Calculated properties

tetragonal PmB$_4$ [P4/mbm] was studied in r2SCAN (remark: 4f moments left out), where its magnetic moment equals 0.0 μB per atom.
α-TeO2 [P41212] was studied in r2SCAN, where its magnetic moment equals 0.0 μB per atom.
monoclinic Bi$_{31}$GaIn$_{32}$O [Pm] was studied in r²SCAN+rVV10, where its magnetic moment equals 0.0 μB per atom.
Within r2SCAN, SmTa26C27 [Cm] (remark: 4f moments left out) is found to have a magnetic moment of 0.0 μB per atom.
Within r2SCAN, tetragonal InNi$_2$Sc$_2$ [I4$_1$/amd] is found to have a magnetic moment of 0.0 μB per atom.
cubic Pd$_{27}$Te$_5$ [F$\bar{4}$3m] was studied in r2SCAN, where its magnetic moment equals 0.0 μB per atom.
Within r²SCAN+rVV10, monoclinic La$_3$Ba$_5$Sb$_6$ [P2$_1$] is found to have a magnetic moment of 0.0 μB per atom.
triclinic RuZr$_6$O [P$\bar{1}$] was studied in r2SCAN, where its magnetic moment equals 0.0 μB per atom.
Within r2SCAN, BiPO4 [I41/amd] is found to have a magnetic moment of 0.0 μB per atom.
tetragonal Pb$_2$Pd$_4$IrTa [I4/mmm] was studied in r2SCAN, where its magnetic moment equals 0.0 μB per atom.
triclinic TaS$_3$ [P$\bar{1}$] was studied in r²SCAN+rVV10, where its magnetic moment equals 0.0 μB per atom.
Ir5Sn7 [I4mm] was studied in r2SCAN, where its magnetic moment equals 0.0 μB per atom.
Within r²SCAN+rVV10, orthorhombic MgBaTe$_2$ [Fdd2] is found to have a magnetic moment of 0.0 μB per atom.
tetragonal Th$_3$C$_4$As [I$\bar{4}$2m] was studied in r²SCAN+rVV10, where its magnetic moment equals 0.0 μB per atom.
Within r2SCAN, Rh2NbGa [Fm-3m] is found to have a magnetic moment of 0.3 μB per atom.
triclinic Ir$_8$MgBa$_7$F$_{48}$ [P$\bar{1}$] was studied in r2SCAN (remark: the magnetic order is undecided), where its magnetic moment equals 0.1 μB per atom.
monoclinic Sr$_3$As$_4$Te$_3$ [P2/c] was studied in r²SCAN+rVV10, where its magnetic moment equals 0.0 μB per atom.
cubic GaCo$_4$Nb$_4$Ge$_3$ [P$\bar{4}$3m] was studied in r2SCAN, where its magnetic moment equals 0.0 μB per atom.
Within r2SCAN, trigonal Al$_6$Hf$_5$Ca$_2$NaC$_{10}$ [P$\bar{3}$m1] is found to have a magnetic moment of 0.0 μB per atom.
hexagonal Ni$_{14}$Y$_{21}$RbSi$_{14}$Cl$_{14}$ [P$\bar{6}$] was studied in r²SCAN+rVV10, where its magnetic moment equals 0.0 μB per atom.
rhombohedral Y$_4$Ba$_3$O$_9$ [R32] was studied in r2SCAN, where its magnetic moment equals 0.0 μB per atom.
rhombohedral GaZnPS [R3m] was studied in r2SCAN, where its magnetic moment equals 0.0 μB per atom.
Within r2SCAN, orthorhombic Ta$_{15}$C$_{14}$ [Immm] is found to have a magnetic moment of 0.0 μB per atom.
hexagonal Ni$_3$CaB$_2$ [P6/mmm] was studied in PBEsol, where its magnetic moment equals 0.0 μB per atom.
Within r2SCAN, trigonal Cr$_9$MgTe$_{10}$ [P$\bar{3}$m1] is found to have a magnetic moment of 1.8 μB per atom.
NaPd3AsP5 [P2_1/c, No. 14] was studied in PBEsol, where its magnetic moment equals 0.0 μB per atom.
monoclinic Ti$_2$Zr$_2$C$_3$ [C2/m] was studied in r2SCAN, where its magnetic moment equals 0.0 μB per atom.
orthorhombic Mg$_2$Y$_2$O$_5$ [Pnnm] was studied in r²SCAN+U, where its magnetic moment equals 0.0 μB per atom.
Within r2SCAN, LiHf7Si7Te7 [P2/c] is found to have a magnetic moment of 0.0 μB per atom.
monoclinic RhMnSm$_2$O$_6$ [P2$_1$/c] was studied in r2SCAN (remark: 4f moments left out), where its magnetic moment equals 0.0 μB per atom.
Within r²SCAN+rVV10, LiIn5Se8 [P-42m] is found to have a magnetic moment of 0.0 μB per atom.
monoclinic Zr$_3$PS$_4$ [C2/m] was studied in r2SCAN, where its magnetic moment equals 0.0 μB per atom.